a parallel bilayer of WS2 in AbA BcB stacking, at +4% biaxial strain, sites lettered from the bottom, anions in capitals | DFT (LDA) (remark: not checked against measurements) | Ev vs. top-surface vacuum level: -5.296 eV | conduction band minimum relative to the top vacuum level: -4.783 eV
180°-twisted HfSe2 bilayer with AbC AcB stacking, under a vertical pressure of 4 GPa, sites lettered from the bottom, anions in capitals | optB86b-vdW (remark: not checked against measurements) | Ev vs. top-surface vacuum level: -5.534 eV | conduction band minimum relative to the top vacuum level: -5.118 eV
5-layer stack of MoS2 in AbA BcB CaC AcA CaC stacking, sites lettered from the bottom, anions in capitals | optB86b-vdW (remark: not checked against measurements) | Ev vs. top-surface vacuum level: -5.530 eV | conduction band minimum relative to the top vacuum level: -4.558 eV
a parallel bilayer of HfSe2 on ZrSe2 in AbC BcA stacking, sites lettered from the bottom, anions in capitals, strained to a common lattice | DFT (LDA) (remark: not checked against measurements; rough, as the gap is nearly or fully closed) | Ev vs. top-surface vacuum level: -5.553 eV | conduction band minimum relative to the top vacuum level: -5.476 eV
bilayer of α-In2Se3-type Ga2S3 (fourfold side down) on α-In2Se3-type Ga2S3 (fourfold side up) in AcBbA BaAcB stacking, sites lettered from the bottom, anions in capitals | optB86b-vdW (remark: not checked against measurements) | Ev vs. top-surface vacuum level: -6.925 eV | conduction band minimum relative to the top vacuum level: -5.360 eV
WSe2 (4 layers, stacked AbA BcB CaC AbA), sites lettered from the bottom, anions in capitals | r2SCAN+rVV10 (remark: not checked against measurements) | valence band edge Ev at the zone centre relative to the vacuum above the top surface: -5.149 eV | layer 1 contribution to the VBM (layers counted from the bottom): 4 % | layer 2 contribution to the VBM (layers counted from the bottom): 28 % | layer 3 contribution to the VBM (layers counted from the bottom): 49 % | layer 4 contribution to the VBM (layers counted from the bottom): 19 % | conduction band minimum at 0.53 of the way along Γ–K relative to the top vacuum level: -3.869 eV
bilayer of H-MoSTe (S-Mo-Te from the bottom) on WSe2 in AbA BcB stacking, sites lettered from the bottom, anions in capitals, strained to a common lattice | rev-vdW-DF2 with spin-orbit coupling (remark: not checked against measurements) | valence band edge Ev at the zone centre relative to the vacuum above the top surface: -3.847 eV | layer 1 contribution to the VBM (layers counted from the bottom): 59 % | layer 2 contribution to the VBM (layers counted from the bottom): 41 % | conduction band minimum at 0.56 of the way along Γ–K relative to the top vacuum level: -3.522 eV | layer 1 character of the conduction-band minimum (bottom layer = 1): 2 % | layer 2 character of the conduction-band minimum (bottom layer = 1): 98 %
antiparallel HfS2/ZrS2 heterobilayer with AbC AcB stacking (HfS2 on top), sites lettered from the bottom, anions in capitals, strained to a common lattice | DFT (LDA) (remark: not checked against measurements) | Ev vs. top-surface vacuum level: -6.357 eV | conduction band minimum relative to the top vacuum level: -5.504 eV
AbC BcA stacking configuration of the parallel PtSe2-on-HfSe2 bilayer, sites lettered from the bottom, anions in capitals, strained to a common lattice | DFT (LDA) (remark: not checked against measurements) | Ev vs. top-surface vacuum level: -5.594 eV | conduction band minimum relative to the top vacuum level: -5.292 eV
monolayer NbOCl2 (NbOI2 type), at +1% biaxial strain, relaxed from a polar start | r2SCAN+rVV10 (remark: not checked against measurements) | valence band maximum relative to the vacuum above (at X): -6.254 eV | CBM at Y vs. vacuum (top surface): -5.100 eV
2L H-MoTe2 (parallel, AbA BcB), under a vertical pressure of 2 GPa, sites lettered from the bottom, anions in capitals | rev-vdW-DF2 with spin-orbit coupling (remark: not checked against measurements) | valence band edge Ev at the zone centre relative to the vacuum above the top surface: -4.858 eV | layer 1 contribution to the VBM (layers counted from the bottom): 47 % | layer 2 contribution to the VBM (layers counted from the bottom): 53 % | conduction band minimum at 0.60 of the way along Γ–K relative to the top vacuum level: -4.079 eV | layer 1 character of the conduction-band minimum (bottom layer = 1): 64 % | layer 2 character of the conduction-band minimum (bottom layer = 1): 36 %
an α-In2Se3-type monolayer of In2Se3, at +4% biaxial strain, relaxed from a polar start, fourfold metal below and sixfold above | DFT (LDA) (remark: not checked against measurements) | Ev vs. top-surface vacuum level: -6.684 eV | conduction band minimum relative to the top vacuum level: -6.096 eV
bilayer of α-In2Se3-type Ga2Se3 (fourfold side up) on α-In2Se3-type Ga2Se3 (fourfold side down) in AbBcA BcAaB stacking, sites lettered from the bottom, anions in capitals | rev-vdW-DF2 (remark: not checked against measurements) | Ev vs. top-surface vacuum level: -5.046 eV | conduction band minimum relative to the top vacuum level: -4.347 eV
AbA-BcB-stacked bilayer of Janus MoSSe (Se-Mo-S, bottom to top) on MoSe2, sites lettered from the bottom, anions in capitals, strained to a common lattice | r2SCAN+rVV10 (remark: not checked against measurements) | valence band edge Ev at the zone centre relative to the vacuum above the top surface: -6.040 eV | layer 1 contribution to the VBM (layers counted from the bottom): 19 % | layer 2 contribution to the VBM (layers counted from the bottom): 81 % | CBM at K vs. vacuum (top surface): -4.727 eV | layer 1 character of the conduction-band minimum (bottom layer = 1): 0.00 % | layer 2 character of the conduction-band minimum (bottom layer = 1): 100 %
a bilayer of MoSSe (Se-Mo-S from the bottom) on WSe2 in AbA BaB stacking, sites lettered from the bottom, anions in capitals, strained to a common lattice | HSE06 on r2SCAN+rVV10 geometries (remark: not checked against measurements) | K-point valence band edge referenced to the upper vacuum level: -6.238 eV | layer 1 contribution to the VBM (layers counted from the bottom): 96 % | layer 2 contribution to the VBM (layers counted from the bottom): 4 % | CBM at K vs. vacuum (top surface): -4.587 eV | layer 1 character of the conduction-band minimum (bottom layer = 1): 0.00 % | layer 2 character of the conduction-band minimum (bottom layer = 1): 100 %
3-layer InSe with AbbA BccB CaaC stacking, sites lettered from the bottom, anions in capitals | DFT (LDA) (remark: not checked against measurements) | Ev vs. top-surface vacuum level: -5.636 eV | conduction band minimum relative to the top vacuum level: -4.828 eV
WSe2-MoSe2-WSe2 sandwich structure with AbA-CaC-AbA stacking order, sites lettered from the bottom, anions in capitals, strained to a common lattice | rev-vdW-DF2 (remark: not checked against measurements) | Ev vs. top-surface vacuum level: -5.222 eV | conduction band minimum relative to the top vacuum level: -4.146 eV
stack of α-In2Se3-type In2S3 (fourfold side down), α-In2Se3-type In2S3 (fourfold side up) and α-In2Se3-type In2S3 (fourfold side down) (bottom to top) in AbBcA BcAaB AbBcA stacking, sites lettered from the bottom, anions in capitals | r2SCAN+rVV10 (remark: not checked against measurements) | energy of the top of the valence band measured from the vacuum level on the upper side, at 0.39 of the distance from Γ to K: -7.297 eV | layer 1 contribution to the VBM (layers counted from the bottom): 50 % | layer 2 contribution to the VBM (layers counted from the bottom): 50 % | layer 3 contribution to the VBM (layers counted from the bottom): 0.00 % | conduction band minimum at Γ relative to the top vacuum level: -6.022 eV | layer 1 character of the conduction-band minimum (bottom layer = 1): 11 %
monolayer SnSe (SnS type), at +2% biaxial strain, relaxed from a polar start | DFT (LDA) (remark: not checked against measurements) | Ev vs. top-surface vacuum level: -4.571 eV | conduction band minimum relative to the top vacuum level: -3.794 eV
van der Waals stack of two identically oriented BN monolayers in the Ab Bc arrangement, at +4% biaxial strain, sites lettered from the bottom, anions in capitals | HSE06 on r2SCAN+rVV10 geometries (remark: not checked against measurements) | K-point valence band edge referenced to the upper vacuum level: -6.633 eV | layer 1 contribution to the VBM (layers counted from the bottom): 100 % | layer 2 contribution to the VBM (layers counted from the bottom): 0.00 % | CB edge position (M point) vs. top vacuum level: -1.063 eV | layer 1 character of the conduction-band minimum (bottom layer = 1): 37 % | layer 2 character of the conduction-band minimum (bottom layer = 1): 63 %
bilayer of WSSe (S-W-Se from the bottom) on MoSSe (S-Mo-Se from the bottom) in AbA CaC stacking, sites lettered from the bottom, anions in capitals, strained to a common lattice | rev-vdW-DF2 (remark: not checked against measurements) | Ev vs. top-surface vacuum level: -4.650 eV | conduction band minimum relative to the top vacuum level: -3.573 eV
180°-twisted PtS2 bilayer with AbC AcB stacking, under a vertical pressure of 8 GPa, sites lettered from the bottom, anions in capitals | DFT (LDA) (remark: not checked against measurements) | Ev vs. top-surface vacuum level: -5.528 eV | conduction band minimum relative to the top vacuum level: -4.804 eV
a parallel bilayer of MoSe2 in AbA BcB stacking, under a vertical pressure of 4 GPa, sites lettered from the bottom, anions in capitals | rev-vdW-DF2 (remark: not checked against measurements) | Ev vs. top-surface vacuum level: -5.097 eV | conduction band minimum relative to the top vacuum level: -4.228 eV
monolayer BN on a polar monolayer of α-In2Se3-type Al2Se3, √7×√7 on √3×√3 cells, rotated by 11°, the polar layer strained to fit, the polar layer's dipole towards BN, which lies on its fourfold side | rev-vdW-DF2 (remark: not checked against measurements) | Ev vs. top-surface vacuum level: -4.938 eV | conduction band minimum relative to the top vacuum level: -3.325 eV
bilayer WSSe with the S–S interface (Se–W–S/S–W–Se) and AbA BcB stacking, sites lettered from the bottom, anions in capitals | rev-vdW-DF2 (remark: not checked against measurements) | Ev vs. top-surface vacuum level: -4.779 eV | conduction band minimum relative to the top vacuum level: -3.684 eV